EAM (force field) run on FePtNi6 in Fm-3m, -1% biaxial strain in the (111) plane finished: E_strain = 2.829 meV/atom, average in-plane stress (σxx + σyy)/2 (tensile > 0) = -4.195 GPa
GGA-PBE run on GdScO3 in P3m1 finished: heat of formation = -3.40 eV atom⁻¹
GGA-PBEsol run on C14 Laves phase NbFe2 in P63/mmc, sheared by +1.5% between the [0001] and [1-100] axes finished: magnetic moment per atom = 0.72 μ_B/atom
GGA-PBEsol run on Ta4Ru2C3N3 in P-62m finished: lattice parameter a = 5.068 Å, c lattice constant = 5.678 Å, volumetric mass density = 13.20 g/cm³, mean NN distance = 2.187 Å, minimum distance from N to its nearest neighbors = 2.175 Å, largest N–ligand distance in the first coordination shell = 2.286 Å